With r²SCAN-D4//PBE0-D3(BJ), we obtain for the gas-phase reaction CH3CH(CH3)CH2CH(CH3)CH3 → CH3CH(CH3)CH2CHCH3 + CH3 (remark: not checked against measurements) a reaction enthalpy at 298 K of 324.3 kJ/mol.

With ωB97M-V//PBE0-D3(BJ), we obtain for the gas-phase reaction Si(CH3)3(N(CH3)2) → SiH(CH3)3 + CH3NCH2 (remark: not checked against measurements) a reaction enthalpy at 298 K of 149.8 kJ/mol.

Calculations on the gas-phase reaction MoO2I2 + H2 → MoO2HI + HI with PBE0-D3(BJ) (remark: not checked against measurements) yield a reaction enthalpy at 298 K of 129.0 kJ/mol and a reaction entropy at 298 K and 1 bar of 36 J/(mol K).

Calculations on the vapor-phase conversion of ScBr3 and AlI3 into ScBr2I and AlBrI2 by exchange of ligands with ωB97M-V//ωB97X-D3(BJ) (remark: not checked against measurements) yield a reaction enthalpy at 298 K of 2.8 kJ/mol, a Gibbs energy of reaction at 100 °C and 1 bar of -4.0 kJ/mol, a Gibbs energy of reaction at 200 °C and 1 bar of -5.9 kJ/mol, a Gibbs energy of reaction at 300 °C and 1 bar of -7.8 kJ/mol and a Gibbs energy of reaction at 400 °C and 1 bar of -9.6 kJ/mol.

Calculations on the vapor-phase conversion of TiBr4 and SiCl4 into TiBr3Cl and SiBrCl3 by exchange of ligands with PBE0-D3(BJ)//ωB97X-D3(BJ) (remark: not checked against measurements) yield a reaction enthalpy at 298 K of 6.8 kJ/mol.

With ωB97M-V//ωB97X-D3(BJ), we obtain for the gas-phase reaction MoOCl4 + SiF(OH)(OSiH3)2 → MoO(OSiF(OSiH3)2)Cl3 + HCl (second reactant: a molecular model of a silanol beside a fluoride; surface modeled: silica) (remark: not checked against measurements) a reaction enthalpy at 298 K of -27.0 kJ/mol, a Gibbs energy of reaction at 100 °C and 1 bar of -3.9 kJ/mol, a Gibbs energy of reaction at 200 °C and 1 bar of 2.2 kJ/mol, a Gibbs energy of reaction at 300 °C and 1 bar of 8.3 kJ/mol and a Gibbs energy of reaction at 400 °C and 1 bar of 14.3 kJ/mol.

With ωB97M-V//PBE0-D3(BJ), we obtain for the gas-phase reaction BH2Me → BH + CH4 (remark: not checked against measurements) a reaction enthalpy at 298 K of 352.6 kJ/mol, a Gibbs energy of reaction at 298 K and 1 bar of 320 kJ/mol, a Gibbs energy of reaction at 500 K and 1 bar of 297 kJ/mol and a Gibbs energy of reaction at 700 K and 1 bar of 275 kJ/mol.

With PBE0-D3(BJ)//ωB97X-D3(BJ), we obtain for the gas-phase ligand exchange MoH2Cp2 + Al(C2H5)3 → MoH(C2H5)Cp2 + AlH(C2H5)2 (remark: not checked against measurements) a reaction enthalpy at 298 K of 70.9 kJ/mol.

Calculations on the gas-phase reaction Al(N(CH3)2)2(hfac) → Al(CH3NCH2)(hfac) + HN(CH3)2 (hfac: hexafluoroacetylacetonate) with r²SCAN+rVV10//PBE0-D3(BJ) (remark: not checked against measurements) yield a reaction enthalpy at 298 K of 289.3 kJ/mol.

Calculations on the gas-phase reaction Mo(CH2CHCH2)Cp(CO)2 → Mo(CH2CHCH2)(CO)2 + Cp with RPBE//PBE0-D3(BJ) (remark: not checked against measurements; a ground state's spin is unsure) yield a reaction enthalpy at 298 K of 381.9 kJ/mol.

Calculations on the gas-phase reaction CoCp(C2H4)2 + H2 → CoH(C2H4)2 + CpH with ωB97M(2)//PBE0-D3(BJ) (remark: not checked against measurements; far from the other functionals; a ground state's spin is unsure) yield a reaction enthalpy at 298 K of 346.5 kJ/mol.

With RPBE//PBE0-D3(BJ), we obtain for the gas-phase reaction Ir(MeCp)(cod) → Ir(MeCp) + cod (cod: 1,5-cyclooctadiene) (remark: not checked against measurements) a reaction enthalpy at 298 K of 403.4 kJ/mol.

With optB88-vdW//PBE0-D3(BJ), we obtain for the gas-phase reaction Si(CH3)3(N(C(CH3)(NCH3))(CH3)) → Si(CH2)(CH3)(N(C(CH3)(NCH3))(CH3)) + CH4 (remark: not checked against measurements) a reaction enthalpy at 298 K of 156.3 kJ/mol.

With PW6B95-D3(BJ)//ωB97X-D3(BJ), we obtain for the gas-phase reaction MoO2Br2 + SiH(NH2)3 → MoH(O)(OSi(NH2)3)Br2 (second reactant: a molecular model of a hydride on nitride; surface modeled: silicon nitride) (remark: not checked against measurements; the new group bends back onto the metal, which a surface may not allow) a reaction enthalpy at 298 K of -113.1 kJ/mol.

With ωB97M-V//ωB97X-D3(BJ), we obtain for the gas-phase ligand exchange Cu(Me-amd) + SiH2Cl2 → CuCl + SiH2ClN(C(CH3)(NCH3))(CH3) (Me-amd: N,N'-dimethylacetamidinate) (remark: not checked against measurements) a reaction enthalpy at 298 K of -63.4 kJ/mol, a Gibbs energy of reaction at 100 °C and 1 bar of -57.0 kJ/mol, a Gibbs energy of reaction at 200 °C and 1 bar of -54.8 kJ/mol, a Gibbs energy of reaction at 300 °C and 1 bar of -52.6 kJ/mol and a Gibbs energy of reaction at 400 °C and 1 bar of -50.3 kJ/mol.

Calculations on the gas-phase reaction PH2(tBu) + H2O → PH(tBu)(OH) + H2 with CCSD(T)//PBE0-D3(BJ) (remark: not checked against measurements) yield a reaction enthalpy at 298 K of 9.6 kJ/mol.

Calculations on the gas-phase reaction SiHCl3 + H2O → SiCl3(OH) + H2 with CCSD(T)//PBE0-D3(BJ) yield a reaction enthalpy at 298 K of -95.0 kJ/mol.

With ωB97M-V//PBE0-D3(BJ), we obtain for the gas-phase reaction Ta(NEt2)5 → Ta(NHEt)(NEt2)4 + C2H4 (remark: not checked against measurements) a reaction enthalpy at 298 K of 65.1 kJ/mol, a Gibbs energy of reaction at 298 K and 1 bar of 10 kJ/mol, a Gibbs energy of reaction at 500 K and 1 bar of -27 kJ/mol and a Gibbs energy of reaction at 700 K and 1 bar of -63 kJ/mol.

With PBE0-D3(BJ), we obtain for the gas-phase reaction SnMe4 + HF → SnMe3F + CH4 (remark: not checked against measurements) a reaction enthalpy at 298 K of -95.7 kJ/mol and a reaction entropy at 298 K and 1 bar of 8 J/(mol K).

With PBE0-D3(BJ), we obtain for the gas-phase reaction Ir(EtCp)(cod) → IrH(cod) + cyclo[C(CHCH3)CHCHCHCH] (cod: 1,5-cyclooctadiene) (remark: not checked against measurements) a reaction enthalpy at 298 K of 351.5 kJ/mol and a reaction entropy at 298 K and 1 bar of 209 J/(mol K).

Calculations on the gas-phase reaction HfEt(NMe2)3 → HfH(NMe2)3 + C2H4 with CCSD(T)//PBE0-D3(BJ) (remark: not checked against measurements) yield a reaction enthalpy at 298 K of 111.8 kJ/mol.

Calculations on the gas-phase reaction SiBr2 → SiBr + Br with ωB97M-V//PBE0-D3(BJ) yield a reaction enthalpy at 298 K of 359.3 kJ/mol.

Calculations on the gas-phase reaction SeH(NHtBu) → SeH(NH2) + Me2C=CH2 with ωB97M(2)//PBE0-D3(BJ) (remark: not checked against measurements) yield a reaction enthalpy at 298 K of 79.0 kJ/mol.

Calculations on the gas-phase protolysis CoCp(CO)2 + CH3OH → Co(CH3O)(CO)2 + CpH with ωB97M-V//ωB97X-D3(BJ) (remark: this method missed its lab check on transition metals' reaction enthalpies) yield a reaction enthalpy at 298 K of 132.6 kJ/mol, a Gibbs energy of reaction at 100 °C and 1 bar of 110.8 kJ/mol, a Gibbs energy of reaction at 200 °C and 1 bar of 105.6 kJ/mol, a Gibbs energy of reaction at 300 °C and 1 bar of 100.5 kJ/mol and a Gibbs energy of reaction at 400 °C and 1 bar of 95.5 kJ/mol.

Calculations on the gas-phase oxidative addition CuI + H2 → CuH2I with PW6B95-D3(BJ)//ωB97X-D3(BJ) (remark: the same calculation in ωB97M-V missed its lab check on transition metals' reaction enthalpies; a species has a lower, rearranged form; the path may end in a higher isomer of the product; a species is a high-lying triplet, not what would really form) yield a reaction enthalpy at 298 K of 245.4 kJ/mol.

Calculations on the gas-phase reaction CH3CH2NHCH3 → CH3CH2NH + CH3 with rev-vdW-DF2//PBE0-D3(BJ) (remark: not checked against measurements) yield a reaction enthalpy at 298 K of 336.1 kJ/mol.

With CCSD(T)//ωB97X-D3(BJ), we obtain for the vapor-phase conversion of ScBr3 and AlH(CH3)2 into ScHBr2 and Al(CH3)2Br by exchange of ligands (remark: not checked against measurements) a reaction enthalpy at 298 K of 55.2 kJ/mol.

With optB88-vdW//PBE0-D3(BJ), we obtain for the gas-phase reaction cyclo[C(CH3)(SiCl3)CHCHCHCH] → cyclo[C(CH2)CHCHCHCH] + SiHCl3 (remark: not checked against measurements) a reaction enthalpy at 298 K of 118.0 kJ/mol.

With ωB97M(2)//PBE0-D3(BJ), we obtain for the gas-phase reaction TiCl4 + SiH4 → TiHCl3 + SiH3Cl (remark: not checked against measurements) a reaction enthalpy at 298 K of 95.8 kJ/mol.

Calculations on the gas-phase oxidative addition Pt(acac)2 + SiH4 → PtH(SiH3)(acac)2 (acac: acetylacetonate) with PW6B95-D3(BJ)//ωB97X-D3(BJ) (remark: the same calculation in ωB97M-V missed its lab check on transition metals' reaction enthalpies) yield a reaction enthalpy at 298 K of -22.7 kJ/mol.

With r²SCAN+rVV10//PBE0-D3(BJ), we obtain for the gas-phase reaction Al(iPr-amd)(CH3)2 → Al(CH3)2 + iPr-amd (iPr-amd: N,N'-diisopropylacetamidinate) (remark: not checked against measurements) a reaction enthalpy at 298 K of 485.8 kJ/mol.

With ωB97M-V//ωB97X-D3(BJ), we obtain for the gas-phase protolysis Ir(acac)(CO)2 + H2O2 → Ir(OOH)(CO)2 + Hacac (Hacac: acetylacetone (enol), acac: acetylacetonate) (remark: this method missed its lab check on transition metals' reaction enthalpies) a reaction enthalpy at 298 K of 103.3 kJ/mol, a Gibbs energy of reaction at 100 °C and 1 bar of 92.0 kJ/mol, a Gibbs energy of reaction at 200 °C and 1 bar of 88.4 kJ/mol, a Gibbs energy of reaction at 300 °C and 1 bar of 84.8 kJ/mol and a Gibbs energy of reaction at 400 °C and 1 bar of 81.1 kJ/mol.